Formula & Space group & System & Theory & Remark & Result \\
\hline
VTiSi$_4$ & F222 & - & DFT (r2SCAN) & - & longest V–neighbour distance in the first coordination sphere 2.733 Å \\
Pb$_2$Se$_3$ & C2/c & - & hybrid DFT (HSE06) & doubtful: it includes the strain energy of another functional's geometry & E$_{form}$ -0.38 eV atom⁻¹ \\
Ti$_3$Mo$_4$ & I4/mmm & -0.8% biaxial strain in the (001) plane & HSEsol & - & volume per atom 15.4 Å3/atom \\
NiAg5In4 & C2/m & -1.2% biaxial strain in the (001) plane & HSEsol & - & DOS within ~0.2 eV of E$_F$ 0.334 states/eV per atom; energy relative to the unstrained structure 2.011 meV per atom; average of the two in-plane principal stresses (tension taken as positive) -1.427 GPa \\
Pb$_2$ZnSn$_3$S$_6$ & C2/m & - & DFT (PBEsol) & - & density 6.106 g/cm³; avg. NN distance r$_{NN}$ 2.621 Å; unit cell dimension a 17.83 Å; unit-cell parameter b 4.069 Å; cell length c 8.132 Å; lattice parameter β (conventional cell) 108.6 ° \\
Sc$_2$C & P$\bar{3}$m1 & - & hybrid DFT (HSE06) & - & volume per atom 18.0 Å3/atom \\
Ba4NiAgO8 & Cmmm & +1% uniaxial strain along [100] & DFT (PBEsol) & - & volume per atom 15.0 Å3/atom \\
AlInSi2Te6 & P312 & - & PBEsol+D3 & - & lowest optical phonon frequency at Γ (imaginary shown as negative) 47.80 cm⁻¹ \\